* Cu₂IN₂Sc [No. 187], (112̄0) surface, 6.5 Å thick layer: PBEsol surface energy 0.59 J/m2
* ordered Sc₂Se₀.₅Te₂.₅, 2D sheet: PBE formation energy -1.14 eV/atom
* As₄Si₃ [No. 159], point defect Al_Si (site 2 of 2), 1 out of 12: r²SCAN substitution energy -0.76 eV
* AlSe₂Tl [No. 140]: PBEsol formation energy -0.70 eV/atom